IrSc$_{2}$O$_{6}$ (P4$_{2}$/mnm, No. 136) | Boltzmann equation in r2SCAN (remark: without scattering by spins) | lattice thermal conductivity anisotropy ratio κ$_{max}$/κ$_{min}$ at room temperature (BTE, r2SCAN) 1.06 | minimum principal component of κ$_{ph}$(300 K) from the BTE at the r²SCAN level 13.27 W/m·K | average lattice thermal conductivity at room temperature (r2SCAN) 13.6 W/m·K